DFT results

DFT (r2SCAN) run on Dy2Fe17C3 [R-3m, rhombohedral] finished: bulk modulus = 154 GPa
hybrid DFT (HSE06) run on PdAl15W8O48 [C2, monoclinic] (remark: the magnetic order is undecided) finished: net moment = 0.01 μB per atom